Simulation summary

At the MS1 level, a neutral lanthanum vacancy defect (Vac_La) (next to 3 Sb and 3 Te) in La8SnSb3Te4 (No. 166) (32-atom cell) shows a density of states within about 0.4 eV of the Fermi energy of 0.284 states/eV per atom.

At the PET-MAD-S 1.6 (machine-learned potential) level, the (100) surface of Ba2MgBi2 (Cmc21) (9.9 Å film) shows a surface energy per unit area of 0.7 J/m^2.